First-principles data

Formula  Symmetry  Theory  EFG asymmetry parameter η at the Tl site  zz component of the Au electric-field-gradient tensor in its principal axis system [×10²¹ V/m²]  EFG asymmetry parameter η at the Au site  Absolute value of eQV_zz/h at the gold nucleus [MHz]  max. NQR freq. (Au) [MHz]
monoclinic TlAuCl₂F₂  C2/c  r²SCAN+rVV10  0.52  9.77  0.07  129  64.6